Calculated properties

MnCo3 (Fm-3m); DFT (r2SCAN); density: 8.36 g/cm³; cohesive energy: 4.45 eV/atom; states at Fermi level: 0.652 per eV per atom
NdTiTe3 (Cmcm, no. 63); r2SCAN+rVV10; density: 6.66 g/cm³; energy above competing phases: 37 meV/atom
Mn2VS3 (Immm, no. 71); r2SCAN+rVV10; density: 4.29 g/cm³; energy above competing phases: 38 meV/atom; cohesive energy: 4.66 eV/atom
K2Ba2GaGe2 (R-3m); DFT (r2SCAN); density: 3.58 g/cm³; energy above competing phases: 111 meV/atom; cohesive energy: 2.71 eV/atom; states at Fermi level: 0.40 per eV per atom
ScAg3Sb2 (P4mm, no. 99); r2SCAN+rVV10; density: 7.98 g/cm³; energy above competing phases: 91 meV/atom; cohesive energy: 3.50 eV/atom; states at Fermi level: 0.36 per eV per atom
R-Nb2O5, no spin; DFT (r2SCAN); density: 4.50 g/cm³; cohesive energy: 6.75 eV/atom; vs measured: Nb2O5 (phase not stated): density 4.55 g/cm³, cohesive energy 6.79 eV per atom
BaNb2Co2As4 (Imma, no. 74); DFT (r2SCAN); density: 6.11 g/cm³; energy above competing phases: 73 meV/atom; cohesive energy: 4.61 eV/atom; states at Fermi level: 0.43 per eV per atom
HfGeF8 (C2/c); r2SCAN+rVV10; density: 5.50 g/cm³; energy above competing phases: 46 meV/atom; cohesive energy: 5.09 eV/atom
Sr4Ni2O7 (C2/m, no. 12); DFT (r2SCAN); density: 5.42 g/cm³; energy above competing phases: -1 meV/atom; cohesive energy: 5.12 eV/atom; states at Fermi level: 0.08 per eV per atom
Ba2BiCoO5 (Pma2, no. 28); r2SCAN+U; density: 6.91 g/cm³; energy above competing phases: 47 meV/atom
Y2Be2ZrO7 (C2/c, no. 15); DFT (r2SCAN); density: 4.92 g/cm³; energy above competing phases: 185 meV/atom; cohesive energy: 6.83 eV/atom
Cu2TiO4 (C2/c, no. 15); r2SCAN+U+rVV10; density: 5.15 g/cm³; energy above competing phases: 54 meV/atom